Relaxed structures from a DFT study of one H2O molecule in amorphous As2Se3

They can include metastable forms, forms that only their symmetry keeps from distorting, and reference structures, such as a clean host or a free molecule. Many lattices were held, and may come from another functional. Learned potentials proposed many of the starting structures, and made any amorphous part.

A cell of the film with one added H2O (42 As, 2 H, 1 O and 63 Se atoms), relaxed in r2SCAN+rVV10:
108
Lattice="14.5359 -0.3876 0.4641 -0.3827 14.5631 0.4318 0.491 0.4593 14.5734" pbc="T T T"
Se 4.658 6.011 0.479
As 1.473 10.289 0.549
Se 1.175 1.647 0.639
As 2.167 14.264 0.653
As 7.183 1.042 1.188
Se 1.446 7.968 1.214
Se 8.64 12.835 1.577
Se 11.302 6.736 1.771
As 6.397 11.914 1.815
Se 5.873 2.9 2.034
As 12.892 4.977 2.349
As 5.772 8.72 2.327
As 12.708 8.655 2.337
Se 2.955 11.056 2.335
As 9.167 3.709 2.425
Se 1.922 4.808 2.434
Se 10.845 10.215 2.531
Se 7.61 7.173 2.636
As 2.103 2.359 2.734
As 12.636 11.908 2.74
Se 5.354 13.943 2.658
As 4.232 5.484 2.793
Se 8.742 1.393 3.005
Se 11.425 3.307 3.282
Se 4.033 7.731 3.705
Se 11.705 13.875 3.713
Se 6.4 10.525 3.838
Se 0.102 2.237 4.057
As 1.325 11.02 4.114
Se 13.357 8.401 4.644
Se 1.202 13.4 4.577
As 7.035 6.521 4.888
Se 8.846 5.011 5.327
As 1.09 4.002 5.417
As 11.376 7.223 5.382
Se 9.288 11.535 5.551
Se 6.75 14.062 5.849
Se 8.074 8.493 5.854
Se 2.75 10.266 5.934
Se 10.35 0.3 6.048
Se 3.136 2.754 5.994
Se 12.481 5.133 5.96
As 4.798 12.625 6.069
As 12.183 13.886 6.097
Se 1.187 7.041 6.385
As 11.501 11.512 6.49
Se 4.577 6.097 7.002
As 1.208 13.564 6.967
Se 10.578 2.39 7.068
As 7.984 12.588 7.286
Se 8.427 5.315 7.621
Se 11.213 8.062 7.645
Se 6.004 11.159 7.599
Se 3.48 13.948 7.651
Se 14.05 9.701 7.848
As 1.595 11.264 7.775
As 13.743 5.609 7.941
Se 5.581 2.374 8.029
Se 14.472 3.301 7.963
As 8.825 7.715 7.978
As 2.568 6.586 8.265
As 3.302 3.201 8.358
As 5.719 7.439 8.666
Se 11.19 12.039 8.812
Se 3.626 8.723 8.917
Se 8.015 0.083 8.989
Se 1.803 1.38 9.232
As 10.453 2.114 9.507
Se 11.39 4.371 9.687
As 12.716 10.313 9.734
As 8.116 10.9 9.995
As 6.624 1.734 10.109
Se 5.511 5.555 10.137
Se 8.482 3.282 10.284
Se 0.314 4.911 10.738
As 1.655 9.341 10.999
Se 14.184 11.826 10.983
As 0.984 2.645 11.212
As 7.284 13.039 11.173
Se 6.459 9.633 11.317
Se 9.9 10.111 11.444
As 3.812 0.958 11.534
Se 8.768 6.684 11.636
Se 3.058 11.265 11.637
Se 3.226 3.322 11.739
As 12.496 4.437 11.86
Se 12.308 12.988 11.854
Se 2.771 7.549 12.091
As 6.479 6.221 12.229
Se 9.166 13.874 12.436
Se 12.208 2.154 12.524
As 8.285 8.808 12.697
Se 6.675 3.939 12.937
Se 1.538 14.451 13.092
Se 14.472 8.987 13.262
Se 5.058 0.962 13.683
Se 3.89 10.507 13.656
As 1.001 7.461 13.771
H 5.64 12.085 13.752
O 6.357 12.752 13.751
H 5.881 13.611 13.782
As 11.898 11.737 13.906
As 9.374 12.095 14.048
Se 10.056 4.045 14.625
As 4.99 4.045 14.678
Se 13.755 4.236 14.843
As 11.972 2.606 14.926
Se 12.893 13.507 15.195

A cell of the film with one added H2O (42 As, 2 H, 1 O and 63 Se atoms), relaxed in r2SCAN+rVV10:
108
Lattice="14.5359 -0.3876 0.4641 -0.3827 14.5631 0.4318 0.491 0.4593 14.5734" pbc="T T T"
Se 4.521 5.905 0.421
As 1.462 10.437 0.406
As 11.409 2.205 0.484
Se 1.051 1.867 0.593
As 1.973 14.372 1.002
Se 8.799 12.977 1.068
Se 1.449 8.124 1.157
As 7.226 1.197 1.337
As 6.518 12.091 1.297
Se 11.286 6.851 1.558
As 5.924 8.551 1.904
Se 5.747 2.89 2.204
Se 2.897 11.227 2.224
As 12.848 5.134 2.265
As 12.661 8.739 2.282
As 9.151 3.816 2.546
Se 1.668 5.101 2.495
Se 7.701 7.017 2.521
Se 10.802 10.305 2.491
As 1.921 2.651 2.668
As 4.04 5.57 2.747
As 12.572 11.992 2.765
Se 5.74 13.827 2.772
Se 8.73 1.519 3.193
Se 6.612 10.52 3.158
Se 11.434 3.472 3.317
Se 4.178 7.899 3.461
Se 11.535 13.895 3.746
As 1.288 11.136 4.011
Se 14.509 1.956 4.504
Se 13.285 8.291 4.561
Se 1.42 13.472 4.646
As 6.895 6.449 4.736
As 11.292 7.124 5.32
Se 8.698 4.975 5.393
As 1.115 3.838 5.572
Se 7.832 8.459 5.716
Se 9.107 11.545 5.691
Se 2.685 10.165 5.754
Se 12.419 5.084 6.007
Se 10.244 0.153 6.141
As 12.088 13.843 6.111
Se 2.864 2.248 6.209
As 4.731 12.656 6.255
Se 6.609 14.195 6.331
Se 1.065 6.995 6.441
As 11.382 11.47 6.472
Se 10.486 2.298 7.032
Se 4.429 5.837 6.963
As 1.087 13.366 7.021
Se 11.022 8.055 7.536
As 7.89 12.543 7.543
As 1.498 11.011 7.639
Se 5.93 11.069 7.642
Se 8.246 5.367 7.66
Se 13.869 9.562 7.704
As 8.633 7.781 7.866
Se 14.356 3.233 8.027
As 13.663 5.564 8.004
Se 3.287 13.583 8
Se 5.362 2.076 8.249
As 2.483 6.47 8.273
As 3.074 2.876 8.531
As 5.645 7.107 8.629
Se 3.64 8.556 8.84
Se 11.163 11.964 8.814
Se 1.576 1.11 9.449
As 10.447 1.904 9.419
Se 11.278 4.139 9.718
As 12.684 10.237 9.666
Se 6.393 13.904 9.997
Se 8.363 2.872 10.246
Se 5.327 5.277 10.165
As 7.768 10.712 10.201
As 6.29 1.552 10.401
Se 14.383 11.673 10.749
Se 0.251 4.646 10.827
As 1.747 9.337 10.95
Se 9.775 9.758 11.2
As 0.896 2.378 11.425
Se 6.314 9.182 11.429
Se 8.673 6.323 11.478
Se 3.181 11.283 11.521
As 7.289 12.629 11.817
Se 9.584 13.36 11.842
As 3.821 0.695 11.889
Se 3.162 3.066 11.878
As 12.429 4.282 11.891
Se 12.959 13.168 11.854
Se 2.811 7.548 12.108
As 6.393 5.977 12.198
H 8.491 1.469 12.376
As 8.321 8.427 12.607
Se 12.011 2.062 12.668
O 7.929 0.883 12.916
Se 6.621 3.754 13.048
Se 14.537 9.046 13.184
H 8.558 0.312 13.394
Se 1.499 14.242 13.438
Se 3.955 10.705 13.621
As 1.024 7.531 13.765
As 12.372 11.876 13.827
As 9.817 11.951 13.775
Se 4.981 0.696 14.034
Se 9.972 4.087 14.738
As 4.925 3.906 14.771
Se 13.668 4.303 14.815
Se 12.896 13.708 15.276

A cell of the film (42 As and 63 Se atoms), relaxed in r2SCAN+rVV10:
105
Lattice="14.5359 -0.3876 0.4641 -0.3827 14.5631 0.4318 0.491 0.4593 14.5734" pbc="T T T"
Se 4.547 5.967 0.419
As 11.504 2.162 0.494
As 1.586 10.455 0.486
Se 1.314 1.662 0.65
As 2.35 14.263 0.832
As 7.259 1.153 1.222
Se 1.521 8.126 1.178
As 6.467 12.075 1.52
Se 8.73 12.941 1.48
Se 11.345 6.761 1.659
Se 5.879 2.945 2.073
As 5.861 8.603 2.072
As 12.706 8.677 2.333
Se 3.044 11.129 2.335
As 12.915 5.04 2.363
As 9.2 3.777 2.509
Se 1.859 4.88 2.519
Se 10.819 10.208 2.538
Se 7.633 7.026 2.569
Se 5.459 13.991 2.633
As 2.123 2.423 2.771
As 4.186 5.513 2.761
As 12.568 11.93 2.788
Se 8.754 1.466 3.099
Se 11.453 3.394 3.363
Se 6.609 10.514 3.387
Se 4.126 7.808 3.58
Se 11.549 13.854 3.748
Se 0.099 2.185 4.042
As 1.274 10.871 3.96
Se 0.684 13.174 4.477
Se 13.347 8.275 4.624
As 6.969 6.473 4.839
As 0.964 4.003 5.432
Se 8.74 4.95 5.437
As 11.348 7.138 5.375
Se 8.067 8.464 5.676
Se 9.291 11.404 5.693
As 4.869 12.466 5.727
Se 2.677 10.263 5.844
Se 6.787 13.961 5.842
Se 3.109 2.929 5.978
Se 12.42 5.063 6.064
As 12.11 13.894 6.111
Se 10.245 0.157 6.194
Se 1.102 6.978 6.471
As 11.533 11.505 6.548
As 1.22 13.589 6.764
Se 4.536 6.065 7.019
Se 3.546 14.081 6.969
Se 10.435 2.3 7.096
Se 5.877 11.016 7.423
As 7.861 12.433 7.362
Se 11.178 8.089 7.586
Se 8.327 5.444 7.697
As 1.643 11.353 7.705
As 8.773 7.854 7.878
Se 14.11 9.763 7.876
Se 14.4 3.217 7.997
As 13.685 5.53 8.047
Se 5.509 2.406 8.063
As 2.536 6.537 8.316
As 3.194 3.13 8.388
As 5.676 7.396 8.688
Se 3.58 8.691 8.9
Se 11.245 12.057 8.863
Se 1.776 1.22 9.105
As 10.395 1.967 9.506
Se 7.058 14.34 9.611
Se 11.345 4.178 9.794
As 12.779 10.355 9.774
As 7.856 10.863 10.143
As 6.402 1.714 10.182
Se 5.447 5.53 10.192
Se 8.402 3.098 10.305
Se 0.386 4.626 10.792
As 1.73 9.454 11.006
Se 14.278 11.884 10.963
As 1.03 2.316 11.172
Se 9.824 10.111 11.334
Se 8.811 6.592 11.523
Se 6.413 9.434 11.519
As 7.125 12.907 11.524
Se 3.234 11.331 11.562
As 3.922 0.637 11.657
Se 3.267 2.994 11.748
As 12.576 4.263 11.914
Se 12.471 13.081 11.878
Se 2.754 7.616 12.108
As 6.534 6.176 12.228
Se 9.179 13.814 12.37
Se 12.207 2.04 12.691
As 8.405 8.675 12.694
Se 6.726 3.898 12.954
Se 14.555 9.203 13.278
Se 1.665 14.221 13.352
Se 4.046 10.746 13.648
Se 5.251 0.689 13.695
As 0.987 7.628 13.794
As 12.022 11.791 13.895
As 9.495 12.105 14.021
As 5.019 3.993 14.674
Se 10.104 4.091 14.714
Se 13.809 4.212 14.923
Se 12.887 13.561 15.251

A cell of the film with one added H2O (42 As, 2 H, 1 O and 63 Se atoms), relaxed in r2SCAN+rVV10:
108
Lattice="14.635 -0.0197 0.0833 -0.0248 14.6683 -0.4297 0.09 -0.4382 14.8518" pbc="T T T"
H 4.291 8.165 -0.193
As 10.44 9.597 0.095
Se 5.566 12.314 0.106
Se 2.29 13.53 0.406
Se 3.998 5.791 0.528
As 3.386 11.373 0.529
Se 11.877 11.474 0.502
Se 13.696 9.997 0.732
Se 7.692 0.558 1.071
As 9.304 13.528 1.325
As 6.922 10.794 1.417
As 10.507 1.957 1.747
Se 12.713 6.566 1.851
As 10.308 6.688 1.967
Se 12.591 3.156 2.066
Se 6.197 3.465 2.299
Se 0.984 7.973 2.256
Se 0.436 1.098 2.434
Se 10.119 9.07 2.442
As 1.972 14.06 2.72
As 13.346 8.729 2.772
Se 0.504 12.145 2.947
Se 8.125 12.223 2.965
Se 6.857 7.213 3.237
As 7.121 1.437 3.272
Se 5.203 -0.023 3.412
Se 10.66 0.128 3.355
Se 2.871 3.214 3.485
As 2.177 9.313 3.9
As 4.928 4.239 4.218
Se 10.208 5.72 4.17
Se 14.408 4.854 4.439
As 12.677 3.18 4.455
As 13.91 1.002 4.619
As 7.808 5.548 4.697
Se 12.39 11.962 4.836
Se 3.081 7.323 4.943
As 7.598 8.85 4.888
As 0.107 12.089 5.309
As 4.096 0.836 5.373
As 1.638 3.882 5.495
Se 0.619 9.725 5.693
Se 5.666 10.018 5.654
Se 5.681 2.627 5.879
Se 11.101 8.707 6.074
Se 0.744 1.781 6.263
Se 9.305 11.799 6.336
Se 4.939 13.664 6.315
Se 8.409 0.535 6.529
As 9.669 2.64 6.507
Se 7.81 7.117 6.574
As 3.987 8.631 6.763
As 11.493 10.952 6.832
As 11.953 0.029 7.011
As 12.449 5.515 7.47
As 9.741 13.87 7.563
As 12.687 7.935 7.719
Se 5.205 6.888 7.93
Se 8.399 4.064 8.014
Se 11.331 2.112 8.146
Se 0.116 5.301 8.154
Se 3.486 13.491 8.155
Se 13.415 13.879 8.289
As 3.622 4.217 8.385
As 6.805 2.367 8.731
Se 5.634 10.886 8.887
Se 3.166 6.428 9.235
As 7.617 9.532 9.169
Se 11.411 6.67 9.307
As 7.223 13.831 9.366
Se 2.157 2.639 9.567
As 14.514 3.367 9.668
Se 5.474 4.013 9.925
As 9.244 11.292 9.927
As 4.936 0.178 10.006
Se 1.784 9.615 10.096
As 11.856 13.774 10.155
Se 8.015 1.345 10.542
As 12.514 10.278 10.591
As 0.419 7.759 10.932
Se 7.662 6.424 10.976
Se 4.909 11.234 11.107
Se 6.821 8.619 11.232
Se 7.999 12.764 11.381
Se 10.304 9.794 11.454
Se 12.575 1.149 11.632
Se 13.14 12.375 11.608
As 3.529 9.31 11.729
Se 10.1 4.508 11.925
Se 14.388 4.258 11.952
Se 4.214 -0.233 12.246
As 2.02 4.947 12.248
Se 13.433 8.939 12.339
As 3.95 2.143 12.572
As 9.051 6.451 12.907
As 10.6 1.327 13.017
Se 1.55 7.209 12.996
Se 2.359 10.797 13.237
As 5.56 4.976 13.436
Se 6.087 2.651 13.598
Se 11.125 3.537 13.824
Se 8.447 10.266 14.344
H 5.788 8.279 14.357
O 4.852 8.539 14.387
Se 2.521 1.962 14.507
As 2.006 4.285 14.695
Se 7.483 5.753 14.652
Se 11.607 0.177 14.863

A cell of the film with one added H2O (42 As, 2 H, 1 O and 63 Se atoms), relaxed in r2SCAN+rVV10:
108
Lattice="14.635 -0.0197 0.0833 -0.0248 14.6683 -0.4297 0.09 -0.4382 14.8518" pbc="T T T"
Se 5.537 11.639 -0.311
As 1.949 4.79 -0.126
As 10.576 9.527 0.085
Se 3.995 5.938 0.496
As 3.291 11.243 0.496
Se 2.523 13.529 0.522
Se 11.94 11.433 0.563
Se 13.752 9.941 0.816
Se 7.512 0.562 1.024
As 9.08 13.467 1.227
As 6.956 10.464 1.266
Se 12.683 6.468 1.731
As 10.421 1.853 1.766
As 10.29 6.61 1.99
Se 12.55 2.953 2.095
Se 6.206 3.642 2.301
Se 0.975 7.834 2.26
Se 10.179 9.006 2.422
Se 0.59 1.035 2.517
As 13.328 8.568 2.776
Se 7.903 12.095 2.82
As 2.097 13.979 2.837
Se 0.571 12.104 2.964
O 4.379 11.747 3.07
H 5.078 12.422 3.143
As 7.157 1.59 3.21
Se 10.467 -0.041 3.3
Se 6.951 7.176 3.26
Se 5.19 0.223 3.38
Se 2.902 3.28 3.545
H 4.55 11.129 3.804
As 2.139 9.226 3.878
Se 10.282 5.705 4.22
As 4.949 4.338 4.262
Se 14.358 4.772 4.394
As 12.683 3.042 4.482
As 14.009 0.93 4.666
As 7.882 5.524 4.748
Se 12.43 11.976 4.836
Se 3.106 7.267 4.924
As 7.659 8.824 4.91
As 0.143 12.014 5.317
As 4.16 0.945 5.438
As 1.603 3.921 5.528
Se 0.579 9.626 5.665
Se 5.703 9.969 5.692
Se 5.771 2.722 5.891
Se 11.074 8.75 6.083
Se 9.314 11.891 6.221
Se 0.772 1.796 6.325
Se 5.037 13.759 6.341
Se 8.425 0.636 6.54
As 9.695 2.734 6.579
Se 7.846 7.107 6.611
As 3.974 8.592 6.744
As 11.464 11.003 6.818
As 11.962 0.086 7.029
As 12.404 5.544 7.491
As 9.737 13.909 7.535
As 12.65 7.969 7.733
Se 5.185 6.872 7.94
Se 8.43 4.127 8.121
Se 3.512 13.558 8.116
Se 11.35 2.146 8.199
Se 0.072 5.322 8.17
Se 13.402 13.914 8.316
As 3.603 4.186 8.404
As 6.814 2.426 8.771
Se 5.596 10.907 8.832
Se 3.12 6.415 9.188
As 7.572 9.547 9.155
Se 11.367 6.711 9.32
As 7.22 13.873 9.376
Se 2.121 2.654 9.617
As 14.484 3.401 9.712
As 9.214 11.312 9.872
As 4.938 0.232 10.015
Se 5.458 4.061 9.953
Se 1.76 9.567 10.03
As 11.821 13.84 10.166
Se 8.009 1.376 10.578
As 12.55 10.35 10.578
Se 7.667 6.489 11.014
As 0.361 7.77 10.969
Se 4.83 11.315 11.023
Se 6.778 8.669 11.23
Se 10.322 9.814 11.364
Se 7.997 12.764 11.37
Se 13.092 12.446 11.636
Se 12.536 1.204 11.668
As 3.455 9.416 11.718
Se 14.372 4.311 11.985
Se 10.133 4.566 11.966
Se 4.213 -0.167 12.253
As 2.01 4.99 12.272
Se 13.443 9.045 12.368
As 3.958 2.211 12.597
As 10.54 1.388 13.027
As 9.059 6.509 12.951
Se 1.534 7.257 13.01
Se 2.27 10.92 13.194
As 5.573 5.073 13.442
Se 6.088 2.736 13.614
Se 11.104 3.572 13.883
Se 8.567 10.092 14.262
Se 2.548 2.022 14.541
Se 7.51 5.771 14.675
Se 11.484 0.12 14.83

A cell of the film with one added H2O (42 As, 2 H, 1 O and 63 Se atoms), relaxed in r2SCAN+rVV10:
108
Lattice="14.635 -0.0197 0.0833 -0.0248 14.6683 -0.4297 0.09 -0.4382 14.8518" pbc="T T T"
Se 6.624 6.719 -0.107
Se 5.548 12.184 0.042
As 10.462 9.723 0.158
Se 2.296 13.556 0.394
Se 3.515 5.724 0.475
Se 11.921 11.594 0.48
Se 13.676 10.037 0.697
As 3.354 11.42 0.674
Se 7.567 0.633 0.935
As 9.243 13.671 1.186
As 10.567 2.062 1.369
As 7.003 10.835 1.45
Se 12.569 3.326 1.887
Se 12.634 6.689 1.984
As 10.209 6.881 2.06
Se 0.36 1.144 2.291
Se 6.191 3.545 2.285
Se 0.944 8.045 2.336
Se 10.108 9.278 2.533
As 1.897 14.158 2.68
As 13.327 8.879 2.807
Se 0.477 12.198 2.902
Se 8.137 12.406 2.919
Se 10.548 0.406 3.15
As 7.079 1.459 3.167
Se 6.853 7.296 3.315
Se 5.141 0.022 3.367
Se 2.877 3.123 3.425
As 2.144 9.371 3.987
As 4.881 4.217 4.205
Se 10.163 5.791 4.204
As 12.611 3.208 4.28
Se 14.407 4.821 4.313
As 13.783 1.004 4.438
As 7.777 5.585 4.741
Se 12.325 12.005 4.783
Se 3.018 7.371 5.026
As 7.59 8.889 5.01
As 0.041 12.185 5.257
As 4.142 0.81 5.413
As 1.592 3.795 5.393
Se 0.563 9.842 5.749
Se 5.72 2.619 5.847
Se 5.65 10.031 5.803
Se 0.64 1.707 6.106
Se 11.045 8.743 6.068
Se 5.081 13.648 6.32
Se 9.274 11.83 6.394
Se 8.484 0.558 6.469
As 9.692 2.688 6.519
Se 7.79 7.114 6.653
As 11.481 10.989 6.803
As 11.974 0.05 6.932
As 3.964 8.627 6.863
As 12.441 5.507 7.287
As 9.794 13.922 7.554
As 12.61 7.908 7.705
Se 0.108 5.319 7.984
Se 5.188 6.854 7.971
Se 11.364 2.117 8.134
Se 8.393 4.057 8.051
Se 13.523 13.856 8.116
Se 3.642 13.351 8.154
As 3.612 4.159 8.323
As 6.804 2.348 8.739
Se 5.802 10.703 9.117
Se 3.134 6.338 9.237
Se 11.32 6.513 9.172
As 7.786 9.339 9.308
Se 2.088 2.572 9.424
As 14.463 3.352 9.433
As 7.351 13.828 9.397
Se 5.445 3.994 9.892
As 5.031 0.092 10.025
As 9.371 11.175 9.973
As 12.048 13.752 10.039
Se 2.252 9.578 10.192
As 12.633 10.266 10.526
Se 8.025 1.373 10.581
As 0.678 7.806 10.811
Se 7.991 6.115 11.226
Se 7.069 8.302 11.363
Se 5.317 11.092 11.399
Se 13.378 12.357 11.447
Se 8.201 12.762 11.382
Se 12.867 1.117 11.46
Se 10.495 9.793 11.556
Se 14.222 4.323 11.69
As 3.795 9.26 11.995
As 1.88 4.798 12.121
Se 13.723 9.008 12.237
Se 4.335 -0.279 12.277
As 3.845 2.083 12.476
As 10.83 1.337 12.719
H 12.266 6.969 12.816
Se 1.619 7.08 12.905
Se 11.352 3.597 13.364
As 5.098 5.103 13.407
Se 2.385 10.656 13.377
As 8.797 6.361 13.489
O 11.805 6.448 13.495
Se 5.877 2.826 13.57
Se 9.163 4.076 14.173
Se 2.3 1.808 14.31
H 12.317 6.585 14.312
Se 8.474 10.354 14.354
As 1.653 4.1 14.53
Se 11.647 0.104 14.646

A cell of the film with one added H2O (42 As, 2 H, 1 O and 63 Se atoms), relaxed in r2SCAN+rVV10:
108
Lattice="14.635 -0.0197 0.0833 -0.0248 14.6683 -0.4297 0.09 -0.4382 14.8518" pbc="T T T"
Se 5.573 11.813 -0.251
As 1.974 4.811 -0.126
As 10.552 9.542 0.07
Se 4.007 5.969 0.525
Se 2.512 13.711 0.469
As 3.331 11.443 0.555
Se 11.911 11.451 0.556
Se 13.733 9.971 0.804
Se 7.487 0.466 1.06
As 6.969 10.5 1.26
As 9.122 13.44 1.251
As 10.34 1.875 1.749
Se 12.71 6.502 1.781
As 10.315 6.6 1.982
Se 12.421 3.078 2.089
Se 6.109 3.462 2.26
Se 0.983 7.894 2.255
Se 0.38 1.122 2.4
Se 10.126 8.993 2.392
As 13.343 8.627 2.788
Se 7.967 12.046 2.844
As 1.983 14.185 2.764
Se 0.599 12.189 2.899
As 7.099 1.469 3.247
Se 10.474 0.006 3.308
Se 6.872 7.199 3.279
Se 5.242 -0.031 3.55
Se 2.851 3.165 3.498
As 2.19 9.271 3.863
As 4.891 4.24 4.205
Se 10.248 5.77 4.241
Se 14.358 4.777 4.382
As 12.598 3.134 4.479
As 13.834 0.965 4.574
As 7.842 5.544 4.733
Se 12.434 11.997 4.791
Se 3.091 7.306 4.944
As 7.619 8.842 4.92
As 0.154 12.102 5.252
As 4.161 0.857 5.509
As 1.573 3.817 5.482
Se 0.626 9.73 5.635
Se 5.677 10.02 5.659
Se 5.734 2.694 5.891
Se 11.092 8.757 6.063
Se 0.68 1.708 6.227
Se 9.336 11.878 6.233
Se 4.996 13.714 6.475
Se 8.414 0.612 6.559
As 9.676 2.715 6.585
Se 7.813 7.103 6.609
As 3.98 8.641 6.75
As 11.506 11.011 6.787
As 11.956 0.091 7.05
As 12.423 5.536 7.468
As 9.735 13.893 7.555
As 12.679 7.962 7.697
Se 5.184 6.911 7.948
Se 8.404 4.117 8.107
Se 0.09 5.299 8.143
Se 11.337 2.15 8.212
Se 3.422 13.544 8.231
Se 13.447 13.945 8.304
As 3.6 4.241 8.388
As 6.785 2.421 8.765
Se 5.575 10.925 8.868
As 7.551 9.551 9.139
Se 3.136 6.458 9.228
Se 11.399 6.714 9.296
As 7.216 13.863 9.363
Se 2.141 2.641 9.543
As 14.505 3.383 9.69
Se 5.442 4.064 9.949
As 9.226 11.292 9.851
As 4.927 0.203 10.059
Se 1.813 9.663 10.129
As 11.871 13.845 10.151
O 1.501 13.624 10.389
Se 7.988 1.371 10.568
As 12.521 10.282 10.561
H 0.877 12.93 10.661
As 0.428 7.792 10.947
Se 7.669 6.481 10.995
Se 4.936 11.305 11.107
Se 6.778 8.664 11.221
H 2.085 13.76 11.156
Se 10.294 9.765 11.347
Se 8.05 12.774 11.351
Se 13.057 12.374 11.638
Se 12.635 1.158 11.714
As 3.501 9.441 11.808
Se 10.121 4.563 11.941
Se 14.413 4.293 11.97
As 2.045 4.984 12.26
Se 13.43 8.972 12.34
Se 4.427 -0.147 12.384
As 4.01 2.22 12.619
As 9.073 6.521 12.922
As 10.589 1.381 12.994
Se 1.56 7.248 12.999
Se 2.263 10.91 13.29
As 5.574 5.162 13.451
Se 6.138 2.836 13.578
Se 11.106 3.574 13.854
Se 8.553 10.131 14.236
Se 2.618 2.051 14.579
Se 7.523 5.847 14.674
Se 11.466 0.143 14.849

A cell of the film with one added H2O (42 As, 2 H, 1 O and 63 Se atoms), relaxed in r2SCAN+rVV10:
108
Lattice="14.635 -0.0197 0.0833 -0.0248 14.6683 -0.4297 0.09 -0.4382 14.8518" pbc="T T T"
As 2.007 4.862 -0.088
Se 7.598 5.694 -0.081
Se 5.593 12.11 -0.149
As 10.457 9.541 0.244
Se 4.127 5.779 0.637
Se 11.882 11.41 0.628
As 3.366 11.615 0.648
Se 2.47 13.857 0.642
Se 13.646 9.852 0.907
Se 7.666 0.565 1.029
As 9.314 13.539 1.112
As 6.957 10.771 1.36
As 10.534 1.998 1.69
As 10.159 6.669 1.943
Se 12.559 6.439 2.018
Se 12.63 3.152 2.064
Se 6.098 3.298 2.175
Se 0.877 7.792 2.323
Se 0.179 1.021 2.581
Se 9.981 9.005 2.582
Se 0.557 12.081 2.816
Se 8.225 12.246 2.809
Se 6.417 7.41 2.945
As 13.27 8.576 2.943
As 1.838 14.136 2.943
Se 10.767 0.045 3.122
Se 5.28 14.497 3.145
As 7.128 1.396 3.252
Se 2.732 3.068 3.355
As 2.17 9.147 3.881
As 4.788 4.198 3.986
Se 9.668 5.494 3.992
As 6.889 9.366 4.305
Se 12.208 11.463 4.429
As 12.606 3.383 4.462
Se 14.43 4.95 4.603
As 7.387 6.031 4.686
As 13.712 1.16 4.797
Se 2.944 7.243 5.172
As 14.467 11.944 5.168
As 4.088 0.851 5.386
As 1.702 3.829 5.424
Se 5.02 10.284 5.539
Se 0.648 9.737 5.66
Se 5.592 2.74 5.767
As 9.786 2.083 5.929
Se 7.773 8.013 6.069
Se 11.283 8.224 6.144
Se 8.409 0.076 6.236
Se 0.737 1.814 6.299
Se 9.203 11.28 6.354
Se 4.97 13.811 6.447
As 11.881 14.12 6.469
As 11.486 10.58 6.567
As 3.814 8.703 6.92
Se 8.683 3.742 7.312
As 9.596 13.455 7.427
Se 11.452 1.709 7.613
As 13.004 5.479 7.674
As 13.074 7.903 7.712
Se 5.477 7.237 7.923
As 7.096 2.224 8.331
As 4.071 4.499 8.291
Se 0.683 5.456 8.256
O 8.905 6.648 8.252
Se 13.289 13.547 8.332
Se 3.545 13.658 8.31
H 9.85 6.791 8.447
Se 5.568 10.966 8.981
H 8.526 6.395 9.111
As 7.534 9.575 9.307
Se 2.716 2.739 9.366
As 7.206 13.827 9.436
As 0.419 3.407 9.468
Se 12.039 6.703 9.546
Se 6.036 4.006 9.594
Se 3.816 6.545 9.563
As 9.209 11.316 10.02
As 11.692 13.82 10.137
As 4.984 0.33 10.164
Se 8.346 1.307 10.177
Se 1.813 9.742 10.242
As 12.489 10.369 10.695
As 0.424 7.872 11.038
Se 4.895 11.401 11.197
Se 7.51 6.566 11.331
Se 12.5 1.266 11.413
Se 6.707 8.793 11.421
Se 10.277 9.732 11.456
Se 8.059 12.88 11.481
Se 0.152 4.065 11.801
Se 12.879 12.495 11.757
Se 10.297 4.918 11.944
As 3.463 9.551 11.95
Se 3.99 -0.191 12.273
As 2.246 5.085 12.309
Se 13.448 9.063 12.456
As 3.75 2.181 12.639
As 10.625 1.635 12.905
Se 1.495 7.268 13.105
As 9.011 6.551 13.195
Se 2.267 11.079 13.405
Se 5.976 2.533 13.483
As 5.654 4.906 13.536
Se 11.407 3.776 13.68
Se 8.488 10.118 14.315
Se 2.429 2.059 14.639
Se 11.623 0.375 14.693
